Computed values

the reaction CH3C(CH2)CH3* → CH3C(CH)CH3* + H* on Mo(110) was studied in optB88-vdW//rev-vdW-DF2 (remark: not checked against measurements), where its reaction energy with each species adsorbed separately equals -0.37 eV. Within rev-vdW-DF2//r²SCAN+rVV10, the reaction MoO2Cl2 → MoO2Cl* + Cl* at a full inhibitor layer of butanal (bound by butanal → C4H7O* + H*; 3.8 per nm²), less one molecule per cell, on bare C54-TiSi2(001) (1.57 nm² cell) (remark: not checked against measurements; other bonds change too; the inhibitors move aside, over an unknown barrier; the slab has a lower form) is found to have a reaction energy from the separated reactants to the adsorbed products of -3.61 eV. Within optB88-vdW//rev-vdW-DF2, the elementary step CCCC* + * → CCC* + C* on Ir(211) (remark: not checked against measurements) is found to have a reaction energy with each species adsorbed separately of -0.28 eV. Ru(CH3CH)* → Ru* + CH3CH* on the Ru(10-15) surface was studied in r²SCAN+rVV10//rev-vdW-DF2 (remark: this method puts whole depositions too far uphill), where its reaction energy with each species adsorbed separately equals 0.17 eV. the reaction CHC* → CH* + C* on Si-terminated NbSi2(10-12) was studied in rev-vdW-DF2 (remark: not checked against measurements), where its reaction energy with each species adsorbed separately equals 0.39 eV. the elementary step 1,3-cyclohexadiene* → cyclo[CH2CHCHCHCHCH]* + H* over W(110) (chd: 1,3-cyclohexadiene) was studied in RPBE//rev-vdW-DF2 (remark: not checked against measurements), where its reaction energy with each species adsorbed separately equals -0.51 eV. the reaction TiCpCl2* + AlH(CH3)2Cl* → Ti(CH3)CpCl2* + AlH(CH3)Cl* on Al-terminated Al3Ti(110) was studied in r²SCAN+rVV10//rev-vdW-DF2 (remark: this method puts whole depositions too far uphill; may include the slab's own magnetism), where its reaction energy with each species adsorbed separately equals 0.83 eV. The reaction C2H4(g) → C2H4* (addition to dangling bonds; one C atom bonds to each site) at two neighbouring rebonded atoms at a step's foot (bare Si and bare Si) on otherwise H-passivated Si(001)-2×1 surface with rebonded SB steps (4.73 nm² simulation cell) was studied in RPBE//r²SCAN+rVV10 (remark: not checked against measurements), where its reaction energy with the separated reactants as the zero of energy, to the product equals -2.08 eV. Within r²SCAN+rVV10, the reaction Br* + H* → HBr(g) (recombinative desorption) at two top atoms that surface each other across a trough (Ge-Br and Ge-H) on otherwise H-covered Si(110) (1.25 nm² cell) (remark: not checked against measurements) is found to have a net reaction energy to the desorbed, separated products of 2.57 eV. Within RPBE//rev-vdW-DF2, the elementary step PH2* → PH* + H* at the Al/Co-terminated (110) surface of CoAl (remark: not checked against measurements) is found to have a reaction energy with each species adsorbed separately of -0.21 eV. the reaction Co(Cp)* → Co(cyclo[CCHCHCHCH])* + H* on Co/Si-terminated CoSi(100) was studied in optB88-vdW//rev-vdW-DF2 (remark: this method puts whole depositions too far uphill), where its reaction energy with each species adsorbed separately equals 0.67 eV. Within r²SCAN+rVV10, the reaction Ru(dmbd)(CO)3 → Ru(dmbd)(CO)2* + CO* (Ru(dmbd)(CO)3 = tricarbonyl(2,3-dimethylbutadiene)ruthenium) on bare Pt(111) (1.07 nm² cell) (remark: not checked against measurements; its electronic state is in doubt) is found to have an energy of the adsorbed products relative to the separated reactants, with surface annealing of -4.29 eV.